Calculated properties

Formula, Case, Theory, Remark, Result
atomic Cl adsorbed on α-cristobalite SiO2(101) with 4.9 Cl per nm², coverage 0.61 per nm², r2SCAN+rVV10, -, deformation energy of the surface 0.03 eV; interaction energy of the deformed adsorbate and surface -0.42 eV; nonlocal dispersion term of the adsorption energy -0.13 eV; zero-point energy change on adsorption 0.01 eV; highest harmonic wavenumber of the adsorbate 105 cm-1
"AlMe2Cl adsorbed on Si(100)-(2×1), with one OH and one H on each dimer, and every OH on the same side of the row", "coverage 0.85 per nm², intact", r2SCAN+rVV10, -, deformation energy of the surface 0.25 eV; deformation energy of the adsorbate 0.36 eV; interaction energy of the deformed adsorbate and surface -2.22 eV; nonlocal dispersion term of the adsorption energy -0.32 eV
"Pt(MeCp)Me3 adsorbed on hydroxylated α-Al2O3(0001), with 15.3 bridging OH per nm²", "coverage 0.73 per nm², intact", r2SCAN+rVV10, -, deformation energy of the surface 0.02 eV; deformation energy of the adsorbate 0.04 eV; interaction energy of the deformed adsorbate and surface -0.82 eV; nonlocal dispersion term of the adsorption energy -0.49 eV
"HfCp2Cl2 adsorbed on TiN(111), with a full layer of O in the places of the next N", "coverage 1.08 per nm², intact", r2SCAN+rVV10, an idealized termination; a bond of the surface opens, deformation energy of the surface 1.50 eV; deformation energy of the adsorbate 0.23 eV; interaction energy of the deformed adsorbate and surface -2.58 eV; nonlocal dispersion term of the adsorption energy -0.54 eV